{"compound": "orthorhombic Mg2Cd3ZnS6", "space_group": "C222", "method": "r²SCAN", "electron effective mass [m_e]": 0.21}
{"compound": "orthorhombic Sr2AgAuAsPO8", "space_group": "Amm2", "method": "r²SCAN", "electron effective mass [m_e]": 0.41}
{"compound": "TiZrS3Se", "space_group": "Cm", "method": "r2SCAN+D3(BJ)-ATM", "remark": "doubtful", "electron effective mass [m_e]": 0.66}
{"compound": "monoclinic Ga2Se3S2", "space_group": "Cm", "method": "rVV10", "electron effective mass [m_e]": 0.19}
{"compound": "hexagonal CdHgSeTe", "space_group": "P-6m2", "method": "HSE", "electron effective mass [m_e]": 0.18}
{"compound": "rhombohedral SrPdBr6", "space_group": "R-3", "method": "GLLB-SC", "electron effective mass [m_e]": 2.14}
{"compound": "BaSrCrTaO6", "space_group": "F-43m", "method": "TM", "remark": "not the ground state", "electron effective mass [m_e]": 0.57}
{"compound": "orthorhombic CuInSiO4", "space_group": "Imma", "method": "r²SCAN", "electron effective mass [m_e]": 0.62}
{"compound": "cubic Ba2ZrPbO6", "space_group": "Fm-3m", "method": "r2SCAN+rVV10", "electron effective mass [m_e]": 0.38}
{"compound": "orthorhombic GaAl2B2N5", "space_group": "Imm2", "method": "GGA-PBEsol", "electron effective mass [m_e]": 0.50}
{"compound": "rhombohedral CsScSSe", "space_group": "R3m", "method": "r²SCAN", "electron effective mass [m_e]": 0.64}
{"compound": "tetragonal CsAgI2", "space_group": "P4/nmm", "method": "r²SCAN", "electron effective mass [m_e]": 0.42}